Computed values

Mo2VSe2Te4 (space group P3m1) (+2% biaxial strain in the (0001) plane) was studied in ωB97X, where its net moment equals 0.11 μB per atom. Within DD-PBE0, Ca2MnS3 (calcium manganese sulfide) (space group P-3m1) (on the lattice of Ca2MgS3) is found to have a net moment of 0.83 μB per atom.